{"formula": "ordered W0.5Mo0.5S0.75Se1.25", "sg": "#156", "xc": "PBE+D3(BJ)", "effective mass of electrons [m₀]": 0.55}
{"formula": "SnPbHf2O6", "sg": "#38", "xc": "vdW-DF", "effective mass of electrons [m₀]": 0.37}